Relaxed structures from a DFT study of randomly placed W atoms on Ru sites in Ru (P63/mmc); 12.0 per 100 lattice sites

They can include metastable forms, forms that only their symmetry keeps from distorting, and reference structures, such as a clean host or a free molecule. Many lattices were held, and may come from another functional. Learned potentials proposed many of the starting structures, and made any amorphous part.

A periodic cell (169 Ru and 23 W atoms), relaxed in PBEsol with the lattice free:
192
Lattice="5.4002 -9.3561 -8.552 10.8008 0.0018 8.5502 -5.4036 -9.3581 8.5523" pbc="T T T"
Ru 5.388 -10.929 -5.357
W 6.727 -8.588 -5.391
Ru 4.034 -8.591 -5.345
Ru 2.706 -12.479 -3.218
Ru 5.39 -12.484 -3.228
Ru 6.746 -10.153 -3.233
Ru 4.057 -10.135 -3.193
Ru 9.42 -10.145 -3.243
Ru 2.69 -7.795 -3.215
Ru 5.382 -7.777 -3.218
W 8.133 -7.819 -3.206
Ru 4.053 -5.465 -3.202
Ru 2.706 -15.596 -1.08
Ru 1.37 -13.264 -1.069
Ru 4.039 -13.264 -1.072
Ru 6.738 -13.268 -1.096
Ru 2.697 -10.947 -1.085
Ru 5.39 -10.932 -1.084
Ru 8.085 -10.926 -1.089
W 10.76 -10.916 -1.053
Ru 1.336 -8.557 -1.065
Ru 4.028 -8.578 -1.071
Ru 2.705 -6.236 -1.087
Ru 5.392 -6.213 -1.059
Ru 8.091 -6.217 -1.053
W 1.356 -3.895 -1.073
Ru 4.05 -3.91 -1.094
W 6.733 -8.589 -1.046
Ru 9.452 -8.567 -1.044
W 12.146 -8.528 -0.991
Ru 6.717 -14.831 1.035
Ru 2.698 -12.49 1.04
W 4.034 -10.16 1.01
Ru 5.39 -3.133 1.047
Ru 1.35 -0.799 1.044
Ru 2.701 -17.167 1.054
Ru -0.016 -17.147 1.061
Ru 1.338 -14.831 1.059
Ru 4.048 -14.821 1.068
W 0.011 -12.494 1.137
Ru 5.392 -12.501 1.071
W 8.056 -12.457 1.05
W 10.853 -12.529 1.069
Ru 1.342 -10.113 1.068
Ru 6.742 -10.126 1.079
Ru 9.427 -10.134 1.086
Ru 12.177 -10.137 1.09
Ru 14.854 -10.136 1.089
Ru -0.008 -7.803 1.07
Ru 2.675 -7.788 1.069
Ru 5.399 -7.785 1.062
Ru 8.103 -7.789 1.081
Ru 10.795 -7.784 1.113
Ru 13.522 -7.787 1.083
Ru 1.349 -5.457 1.07
Ru 4.035 -5.454 1.062
Ru 9.458 -5.452 1.077
Ru 6.747 -5.448 1.071
Ru 0.003 -3.121 1.065
Ru 2.697 -3.113 1.067
Ru 4.055 -17.94 3.17
Ru 0 -15.581 3.202
Ru 2.686 -15.588 3.171
Ru 5.404 -15.601 3.191
Ru 8.103 -15.57 3.197
Ru -1.37 -13.266 3.225
Ru 1.362 -13.277 3.231
Ru 6.762 -13.264 3.21
Ru 12.181 -13.254 3.215
Ru 4.041 -13.245 3.195
Ru 9.439 -13.248 3.208
Ru -0.009 -10.904 3.201
Ru 2.666 -10.922 3.217
Ru 5.404 -10.919 3.21
Ru 8.082 -10.92 3.228
Ru 13.529 -10.928 3.223
Ru -1.36 -8.575 3.217
Ru 1.327 -8.582 3.218
W 4.003 -8.562 3.2
Ru 6.771 -8.581 3.193
Ru 9.453 -8.556 3.232
Ru 12.148 -8.55 3.207
Ru -0.015 -6.244 3.205
Ru 2.674 -6.231 3.199
W 5.383 -6.204 3.239
Ru 8.128 -6.241 3.21
Ru 10.807 -6.219 3.211
Ru 13.504 -6.229 3.217
Ru -1.353 -3.913 3.21
Ru 1.343 -3.895 3.183
Ru 4.03 -3.894 3.183
W 6.773 -3.856 3.186
Ru 9.469 -3.904 3.198
Ru 2.698 -1.557 3.183
Ru 5.375 -1.564 3.181
W 10.797 -10.892 3.265
Ru 5.403 -17.157 5.333
W 8.137 -17.161 5.273
W 4.071 -14.823 5.34
Ru 12.172 -14.821 5.339
Ru -2.703 -12.456 5.338
Ru -0.009 -12.485 5.334
Ru 8.114 -12.442 5.346
Ru -1.374 -10.133 5.342
Ru 12.187 -10.102 5.335
Ru -0.01 -7.797 5.33
Ru 8.095 -7.783 5.35
Ru 10.803 -7.778 5.348
Ru -1.345 -5.461 5.347
Ru 1.331 -5.464 5.316
Ru 4.016 -5.462 5.32
Ru 9.46 -5.461 5.342
Ru 12.157 -5.457 5.339
Ru 6.769 -5.442 5.349
Ru 2.686 -3.117 5.335
Ru 5.408 -3.139 5.345
Ru 10.805 -3.122 5.331
W 6.769 -0.832 5.256
Ru 1.316 -14.816 5.354
Ru 6.74 -14.807 5.366
W 9.487 -14.791 5.375
Ru 2.669 -12.469 5.356
W 5.44 -12.484 5.365
Ru 10.83 -12.491 5.353
Ru 1.336 -10.132 5.357
W 3.997 -10.136 5.375
Ru 6.757 -10.109 5.368
Ru 9.421 -10.112 5.363
Ru -2.692 -7.796 5.35
Ru 2.689 -7.788 5.376
Ru 5.414 -7.805 5.355
Ru 8.124 -3.121 5.355
W 10.799 -10.897 7.419
Ru 9.453 -17.952 7.479
Ru 5.404 -15.577 7.507
Ru 8.095 -15.587 7.503
Ru 10.808 -15.586 7.476
Ru 1.35 -13.251 7.488
Ru 6.767 -13.262 7.512
Ru 4.041 -13.249 7.49
Ru 9.443 -13.235 7.52
Ru -2.699 -10.907 7.469
Ru -0.014 -10.916 7.466
Ru 2.677 -10.925 7.497
Ru 5.407 -10.908 7.511
Ru 8.084 -10.922 7.501
Ru -4.052 -8.582 7.494
Ru -1.359 -8.583 7.463
Ru 1.336 -8.582 7.48
Ru 4.027 -8.581 7.501
Ru 6.77 -8.579 7.498
Ru 9.45 -8.554 7.499
Ru -0.015 -6.249 7.476
Ru 2.68 -6.242 7.49
W 5.393 -6.234 7.485
Ru 8.125 -6.244 7.5
Ru 10.797 -6.238 7.49
Ru 4.033 -3.899 7.455
Ru 6.781 -3.887 7.464
Ru 9.448 -3.908 7.496
Ru 8.12 -1.559 7.486
Ru 10.797 -1.545 7.471
Ru 9.45 -14.823 9.626
Ru 2.703 -12.479 9.624
Ru 5.403 -12.482 9.619
Ru 8.089 -12.457 9.641
Ru 1.346 -10.157 9.615
Ru 4.038 -10.153 9.599
Ru -1.369 -10.128 9.593
Ru 6.764 -10.133 9.646
Ru 9.427 -10.129 9.63
Ru -0.034 -7.799 9.577
W 2.701 -7.797 9.618
Ru 5.425 -7.802 9.625
Ru 8.11 -7.798 9.623
Ru 4.062 -5.479 9.629
Ru 6.779 -5.481 9.625
Ru 9.458 -5.46 9.618
Ru 8.111 -3.103 9.63
Ru 6.75 -14.809 9.664
Ru 2.718 -10.91 11.729
Ru 1.334 -8.579 11.728
Ru 5.406 -6.242 11.736
Ru 6.759 -13.251 11.777
Ru 5.411 -10.911 11.753
Ru 8.094 -10.915 11.763
Ru 4.083 -8.579 11.756
Ru 6.768 -8.575 11.775
Ru 8.116 -6.242 11.766
Ru 4.064 -10.146 13.891
Ru 6.766 -10.144 13.898
Ru 5.422 -7.799 13.905

A periodic cell (169 Ru and 23 W atoms), relaxed in PBEsol with the lattice free:
192
Lattice="-8.1025 9.358 -4.274 -2.6994 4.6774 12.8158 10.8071 9.3611 -0.0003" pbc="T T T"
Ru -6.761 8.561 -3.215
Ru -5.39 10.933 -3.205
W -2.694 10.921 -3.194
Ru -4.049 13.277 -3.243
Ru -1.324 13.264 -3.214
Ru 0.023 15.611 -3.237
Ru 2.703 15.593 -3.235
Ru 1.35 17.921 -3.225
Ru -4.046 5.439 -1.107
Ru 1.36 5.448 -1.087
Ru -1.342 5.474 -1.066
Ru -5.382 7.794 -1.097
Ru -2.703 7.804 -1.094
Ru 0.018 7.798 -1.087
Ru 2.7 7.8 -1.068
Ru -6.76 10.138 -1.125
Ru -4.06 10.117 -1.082
Ru -1.335 10.118 -1.069
Ru 1.348 10.141 -1.07
Ru 4.032 10.118 -1.065
Ru 6.766 10.131 -1.058
Ru -5.39 12.504 -1.082
Ru -2.697 12.505 -1.084
Ru 0.012 12.472 -1.082
Ru 2.706 12.472 -1.065
Ru 5.397 12.504 -1.078
Ru 8.097 12.469 -1.081
W -1.348 14.847 -1.132
Ru 1.36 14.802 -1.09
Ru 4.049 14.808 -1.088
Ru 2.675 17.135 -1.082
Ru -0.001 17.167 -1.08
Ru -1.334 3.897 1.013
Ru -2.696 6.222 1.022
Ru 5.406 6.25 1.046
W -6.781 8.558 0.964
W -2.692 10.928 1.031
W 5.369 10.922 1.04
W -5.43 10.963 0.988
Ru -6.778 13.262 1.044
Ru -4.054 13.291 1.047
Ru -0.004 1.576 1.061
Ru 1.354 3.903 1.059
Ru 0.019 6.23 1.059
Ru 2.697 6.25 1.063
W -1.332 8.519 1.091
Ru 6.752 8.541 1.062
Ru -4.042 8.577 1.071
Ru 1.379 8.592 1.058
Ru 4.06 8.553 1.07
Ru -8.094 10.943 1.065
Ru 0.029 10.916 1.063
Ru 2.695 10.923 1.08
W 8.144 10.921 1.104
Ru 4.027 13.245 1.079
Ru 6.756 13.249 1.078
W -1.31 13.283 1.137
Ru 1.366 13.257 1.061
W 5.415 15.54 1.055
Ru -2.708 15.602 1.067
Ru 0.009 15.603 1.067
Ru 2.695 15.585 1.061
Ru -1.354 17.912 1.082
Ru 1.33 17.926 1.061
Ru 0.003 3.118 3.185
Ru -4.061 5.439 3.224
W -1.355 5.462 3.156
Ru 1.365 5.457 3.175
Ru 4.044 5.465 3.182
Ru -5.397 7.774 3.204
Ru -2.723 7.803 3.187
Ru 0.035 7.791 3.209
Ru 2.708 7.808 3.212
Ru 5.411 7.821 3.191
Ru -4.03 10.126 3.219
Ru 1.338 10.134 3.204
Ru 4.045 10.134 3.212
Ru 6.734 10.121 3.213
Ru 9.483 10.12 3.195
Ru -1.346 10.163 3.207
Ru -8.1 12.475 3.205
Ru -2.692 12.482 3.242
Ru 0.022 12.464 3.206
Ru 2.695 12.468 3.22
Ru 5.41 12.466 3.203
Ru 8.095 12.491 3.205
Ru -4.041 14.831 3.209
Ru -1.348 14.844 3.213
Ru 1.35 14.813 3.201
Ru 4.049 14.809 3.215
Ru -2.697 17.166 3.212
Ru -0.011 17.16 3.209
Ru 1.35 19.511 3.228
W -6.775 10.143 3.288
W -5.377 12.533 3.261
W 2.655 17.117 3.254
Ru 2.719 6.254 5.341
W -1.342 8.616 5.299
Ru 4.068 8.59 5.343
Ru -2.692 10.931 5.343
Ru 2.707 10.918 5.342
Ru 5.387 10.929 5.333
W 8.102 10.917 5.332
Ru -9.439 13.232 5.349
Ru 4.052 13.246 5.337
Ru -6.766 13.267 5.349
Ru -1.338 13.269 5.336
Ru 1.349 13.272 5.336
Ru -2.697 15.614 5.342
Ru 0.008 15.6 5.342
Ru 5.403 15.581 5.33
Ru -4.027 17.951 5.344
Ru 0.001 20.275 5.322
Ru -1.325 3.89 5.354
Ru -2.72 6.21 5.361
W 0.031 6.196 5.403
W -4.096 8.591 5.394
Ru 1.372 8.6 5.358
Ru -8.121 10.925 5.378
Ru -5.409 10.932 5.374
Ru 0.019 10.935 5.366
Ru -4.041 13.285 5.386
Ru 6.732 13.256 5.366
Ru -5.39 15.591 5.368
Ru 2.687 15.578 5.393
Ru -1.345 17.931 5.353
Ru 1.317 17.937 5.359
Ru 4.044 17.929 5.37
Ru -1.356 5.458 7.488
Ru 1.377 5.477 7.499
Ru -5.422 7.776 7.504
Ru -2.682 7.8 7.465
Ru 0.002 7.816 7.481
Ru 2.723 7.808 7.47
Ru -6.758 10.131 7.479
Ru -1.344 10.139 7.481
Ru 1.342 10.145 7.465
Ru 4.068 10.142 7.485
Ru 6.742 10.126 7.483
Ru -4.041 10.161 7.5
Ru -8.093 12.47 7.488
Ru -5.399 12.495 7.476
Ru -2.695 12.478 7.485
Ru -0.013 12.474 7.476
W 2.705 12.48 7.479
Ru 5.417 12.472 7.473
Ru 8.097 12.488 7.49
Ru -6.736 14.826 7.466
Ru -4.039 14.826 7.491
Ru -1.349 14.823 7.468
Ru 1.337 14.826 7.486
Ru 4.065 14.825 7.482
Ru 6.747 14.813 7.478
Ru -0.011 17.149 7.487
Ru -5.399 17.165 7.46
Ru -2.687 17.166 7.477
Ru 2.688 17.159 7.476
Ru -1.342 19.479 7.463
Ru 1.348 19.499 7.489
Ru -0.013 21.824 7.468
Ru -2.713 6.226 9.617
Ru 0.007 6.234 9.599
W -4.05 8.577 9.587
Ru -1.354 8.602 9.609
W 1.359 8.584 9.617
Ru -8.105 10.904 9.611
Ru -5.418 10.929 9.596
Ru -2.676 10.922 9.621
Ru -0.007 10.925 9.613
Ru 2.731 10.917 9.63
Ru 5.406 10.916 9.608
Ru -4.055 13.235 9.621
Ru 1.35 13.24 9.608
Ru 4.063 13.236 9.604
Ru -6.739 13.252 9.56
Ru -1.342 13.274 9.601
Ru 6.75 13.255 9.609
Ru -2.678 15.613 9.588
Ru -0.01 15.603 9.606
W 2.698 15.588 9.634
Ru 5.421 15.577 9.627
Ru -1.344 17.932 9.611
Ru 1.331 17.94 9.595
Ru 4.044 17.944 9.6
W -1.344 5.454 11.734
Ru 1.346 10.154 11.739
Ru 2.709 12.486 11.726
Ru 5.406 12.482 11.74
Ru 6.753 14.798 11.724
Ru -2.676 7.813 11.751
Ru 0.002 7.814 11.772
Ru 4.064 10.138 11.755

A periodic cell (169 Ru and 23 W atoms), relaxed in PBEsol with the lattice free:
192
Lattice="1.3509 -2.3436 12.8154 -12.1565 -7.0241 0.0011 6.7501 -11.6999 -4.2679" pbc="T T T"
Ru -5.374 -17.169 -3.217
Ru -2.71 -17.186 -3.192
Ru -1.346 -14.857 -3.191
Ru -4.049 -14.829 -3.233
Ru 1.338 -14.842 -3.181
W -0.003 -12.526 -3.219
Ru 2.711 -12.466 -3.178
Ru 5.42 -12.496 -3.204
Ru 4.045 -10.131 -3.222
Ru -4.027 -17.958 -1.064
Ru -2.69 -15.622 -1.065
Ru -0.009 -15.607 -1.072
W -5.383 -15.545 -1.058
Ru -4.051 -13.254 -1.061
Ru -1.364 -13.281 -1.052
Ru 4.062 -13.271 -1.1
Ru -6.752 -13.246 -1.06
Ru -8.108 -10.898 -1.071
Ru -5.415 -10.923 -1.055
Ru -2.715 -10.916 -1.068
Ru -0.013 -10.928 -1.056
W 2.653 -10.928 -1.06
W 5.417 -10.934 -1.113
Ru -4.067 -8.564 -1.072
Ru 4.046 -8.558 -1.066
Ru -2.701 -6.238 -1.058
Ru -0.003 -6.21 -1.061
Ru 1.353 -3.893 -1.061
Ru 1.337 -13.286 -1.037
Ru -6.758 -8.578 -1.05
Ru -1.358 -8.575 -1.043
Ru 1.361 -8.559 -1.036
Ru 2.686 -6.227 -1.049
Ru -0.026 -12.491 1.044
Ru -2.703 -3.135 1.046
Ru -5.382 -17.159 1.077
Ru -2.704 -17.177 1.075
Ru 1.337 -14.853 1.096
Ru -6.762 -14.833 1.097
Ru -4.044 -14.831 1.075
Ru -1.348 -14.841 1.065
Ru -8.119 -12.457 1.061
W -5.415 -12.517 1.076
Ru -2.693 -12.491 1.092
Ru 2.686 -12.462 1.069
W 5.365 -12.48 1.136
Ru -9.459 -10.135 1.068
Ru -6.773 -10.121 1.073
W -4.032 -10.108 1.07
Ru -1.346 -10.144 1.068
Ru 1.343 -10.131 1.119
Ru 4.039 -10.145 1.065
Ru -10.796 -7.79 1.053
Ru -8.101 -7.803 1.072
Ru -5.427 -7.793 1.068
Ru -2.702 -7.8 1.077
Ru -0.013 -7.781 1.068
Ru 2.721 -7.78 1.076
Ru -6.754 -5.464 1.065
Ru -4.067 -5.469 1.06
Ru 1.348 -5.466 1.072
Ru -1.335 -5.449 1.078
Ru 0.002 -3.12 1.073
W -2.7 -6.22 3.142
Ru -4.041 -17.957 3.214
Ru -1.348 -17.963 3.192
Ru -5.393 -15.589 3.199
Ru -2.708 -15.61 3.198
Ru -0.024 -15.616 3.192
Ru 2.695 -15.633 3.2
Ru -6.764 -13.264 3.234
Ru -4.054 -13.278 3.214
Ru -1.367 -13.279 3.22
W 1.339 -13.261 3.151
Ru 4.073 -13.259 3.227
Ru 6.775 -13.245 3.222
Ru -8.084 -10.902 3.188
Ru -5.414 -10.912 3.203
Ru -2.701 -10.911 3.207
Ru -0.034 -10.921 3.201
Ru 2.713 -10.914 3.21
Ru 5.401 -10.913 3.212
Ru -9.451 -8.577 3.2
Ru -6.741 -8.586 3.206
Ru -4.075 -8.57 3.219
Ru -1.363 -8.593 3.208
W 1.358 -8.562 3.2
Ru 4.064 -8.578 3.226
Ru -8.095 -6.241 3.204
Ru -5.418 -6.25 3.208
Ru 0.021 -6.221 3.204
Ru 2.706 -6.217 3.208
Ru -4.062 -3.903 3.196
Ru -1.351 -3.879 3.214
Ru 1.382 -3.916 3.181
Ru 0.039 -1.555 3.191
Ru -5.406 -17.161 5.335
W -2.698 -17.172 5.328
Ru 0.005 -17.193 5.327
Ru -6.749 -14.839 5.348
Ru -4.069 -14.833 5.349
Ru -1.364 -14.814 5.315
Ru 4.044 -14.806 5.348
Ru -8.115 -12.459 5.337
Ru -5.407 -12.477 5.318
Ru -0.011 -12.49 5.323
Ru 2.715 -12.488 5.312
Ru 5.399 -12.487 5.342
Ru -4.068 -10.155 5.336
Ru -9.432 -10.131 5.336
Ru -1.359 -10.148 5.326
Ru 1.348 -10.148 5.346
Ru 4.057 -10.136 5.322
Ru -10.772 -7.795 5.327
Ru -8.114 -7.814 5.329
Ru 0 -7.783 5.333
Ru 2.716 -7.792 5.331
Ru -6.749 -5.469 5.324
Ru -4.072 -5.479 5.332
Ru 1.347 -5.474 5.334
W 0.044 -3.154 5.274
Ru -2.722 -3.124 5.31
Ru -4.036 -19.513 5.355
W 1.342 -14.85 5.417
Ru -2.72 -12.472 5.351
Ru -6.747 -10.147 5.358
Ru -5.429 -7.793 5.353
W -2.706 -7.837 5.401
Ru -1.34 -5.475 5.355
W -1.367 -13.274 7.436
W -6.759 -13.248 7.432
W 2.718 -10.934 7.426
Ru 5.409 -10.921 7.443
Ru 1.359 -8.564 7.444
Ru -4.05 -17.952 7.491
Ru -1.351 -17.977 7.472
Ru 2.704 -15.653 7.496
Ru -5.392 -15.601 7.458
Ru -2.724 -15.609 7.49
Ru -0.031 -15.649 7.486
Ru -4.066 -13.282 7.479
Ru 1.324 -13.281 7.467
Ru 4.064 -13.261 7.5
Ru 6.756 -13.247 7.483
Ru -8.096 -10.897 7.481
Ru -5.407 -10.914 7.48
Ru -2.705 -10.905 7.472
Ru -0.035 -10.903 7.491
Ru -9.462 -8.579 7.474
Ru -6.754 -8.594 7.474
Ru -4.08 -8.592 7.496
Ru -1.347 -8.597 7.503
Ru 4.038 -8.572 7.478
Ru -2.722 -6.254 7.467
Ru -5.402 -6.248 7.483
Ru 0.017 -6.241 7.483
Ru 2.688 -6.245 7.486
W -1.355 -3.88 7.499
Ru 1.367 -3.917 7.478
Ru -5.402 -17.178 9.601
Ru -4.054 -14.827 9.625
Ru -1.368 -14.824 9.619
Ru -8.113 -12.472 9.616
Ru -5.412 -12.471 9.6
Ru -2.724 -12.473 9.632
Ru 2.725 -12.472 9.621
Ru -6.744 -10.158 9.617
Ru -4.071 -10.161 9.608
Ru 4.066 -10.158 9.631
Ru -9.455 -10.136 9.621
Ru -1.379 -10.141 9.621
Ru -8.114 -7.833 9.607
Ru -5.422 -7.802 9.616
Ru -2.715 -7.834 9.609
Ru -0.016 -7.805 9.622
Ru 2.696 -7.782 9.612
Ru -4.077 -5.494 9.614
W -1.351 -5.512 9.627
Ru 1.361 -5.461 9.619
Ru 0.03 -3.119 9.61
W -6.76 -14.839 9.657
W -0.024 -12.469 9.67
W 1.369 -10.084 9.666
Ru -9.443 -8.597 11.728
Ru -6.753 -8.596 11.749
Ru -4.067 -8.594 11.746
Ru -5.398 -6.26 11.748
Ru -2.715 -6.266 11.746
Ru 1.383 -3.916 11.745
Ru -8.088 -10.919 11.759
Ru 0.02 -6.238 11.762
W -1.348 -3.885 11.761
